Computed values

| crystal | symmetry | functional | result |
|---|---|---|---|
| Na8SnGe7O12 | R3 | r²SCAN | acceptor ionisation energy in the hydrogen-like model 21.2 meV; aB* of a hydrogen-like acceptor 26.9 angstrom; hydrogenic donor binding energy 68.3 meV; orbit radius of a donor electron in the hydrogenic model 8.1 angstrom; static relative permittivity εr screening a point charge 12.6 |
| GaSbO4 (gallium antimonate) | P21/c | r²SCAN | acceptor ionisation energy in the hydrogen-like model 225.24 meV; aB* of a hydrogen-like acceptor 2.8 angstrom; hydrogenic donor binding energy 28.58 meV; orbit radius of a donor electron in the hydrogenic model 20.4 angstrom; static relative permittivity εr screening a point charge 12.3 |
| HgZn2BeTe4 | P-42m | r2SCAN+rVV10 | acceptor ionisation energy in the hydrogen-like model 28.7 meV; aB* of a hydrogen-like acceptor 20.5 angstrom; static relative permittivity εr screening a point charge 12.0 |
| SrZnSe2 | Pnma | r²SCAN | acceptor ionisation energy in the hydrogen-like model 131.19 meV; aB* of a hydrogen-like acceptor 3.9 angstrom; hydrogenic donor binding energy 19.42 meV; orbit radius of a donor electron in the hydrogenic model 26.3 angstrom; static relative permittivity εr screening a point charge 14.0 |